{"formula": "tetragonal ZrVSn", "sg": "I4/mmm", "xc": "r2SCAN + SOC", "orbital magnetic moment of vanadium with spins along c [Bohr magnetons]": -0.031, "m_orb(V) for M ∥ a [Bohr magnetons]": -0.031}